{"compound": "BaVAsO6", "space_group": "P312", "method": "HSE06", "volume [Å³ per atom]": 13.7}
{"compound": "Nb3V", "space_group": "Cmcm", "method": "GGA-PBEsol", "density of states within about 0.2 eV of the Fermi level [states/eV per atom]": 1.479}
{"compound": "Ni4In2SnSb", "space_group": "Pm", "method": "MACE-MPA-0 (machine-learned potential)", "remark": "without LO-TO splitting", "highest zone-center phonon frequency [cm⁻¹]": 206}
{"compound": "CS2", "space_group": "P42/mnm", "method": "PBEsol+D3", "theoretical smallest direct gap [eV]": 2.683}
{"compound": "TaRuCo", "space_group": "P63/mmc", "method": "RPA@r2SCAN", "formation energy [eV per atom]": -0.24}
{"compound": "VPt", "space_group": "P4/nmm", "method": "r²SCAN", "density of states within about 0.2 eV of the Fermi level [states/eV per atom]": 0.775, "mean Fermi velocity [10⁵ m/s]": 3.771}
{"compound": "beta-PbO", "space_group": "Pbcm", "system": "+3.6% biaxial strain in the (100) plane", "method": "revTPSS", "remark": "doubtful", "hole mass (harmonic mean over directions) [m_e]": 2.045}
{"compound": "In5AlSb6", "space_group": "Pm", "method": "PET-MAD-S 1.6 (machine-learned potential)", "volume [Å³ per atom]": 34.0}
{"compound": "Fe4O5", "space_group": "Cmcm", "method": "r2SCAN+rVV10", "remark": "not the ground state", "net magnetic moment [μB per atom]": 2.00}
{"compound": "RhRu7", "space_group": "P-6m2", "system": "at 10 gigapascals", "method": "LDA", "density of states within about 0.2 eV of the Fermi level [states/eV per atom]": 1.390}
{"compound": "LiO3", "space_group": "Imm2", "system": "[010], [100] shear strain component = +3.6%", "method": "vdW-DF-cx", "density of states within about 0.2 eV of the Fermi level [states/eV per atom]": 0.200, "mean Fermi velocity [10⁵ m/s]": 3.360, "energy relative to the unstrained cell [meV/atom]": 1.183, "shear stress [GPa]": 1.111}
{"compound": "SrPtAg4", "space_group": "P-6m2", "method": "SevenNet-l3i5 (machine-learned potential)", "shear modulus (Hill average) [GPa]": 26.60, "Young's modulus (Hill average) [GPa]": 71.29, "elastic constant C11 [GPa]": 98.64, "elastic constant C12 [GPa]": 52.44, "elastic constant C13 [GPa]": 58.44, "elastic constant C33 [GPa]": 147.6}
{"compound": "CaNi2Ga", "space_group": "P63/mmc", "method": "HSE06", "remark": "without LO-TO splitting", "highest zone-center phonon frequency [cm⁻¹]": 263}
{"compound": "Mg3SSe2", "space_group": "P3m1", "method": "GGA-PBEsol", "formation energy [eV per atom]": -1.27}
{"compound": "BaMg2Si2O7", "space_group": "C2/c", "method": "GW (G₀W₀@r2SCAN)", "theoretical smallest direct gap [eV]": 7.383}
{"compound": "Cu4AuSn", "space_group": "C2", "method": "r²SCAN", "formation energy [eV per atom]": 0.02}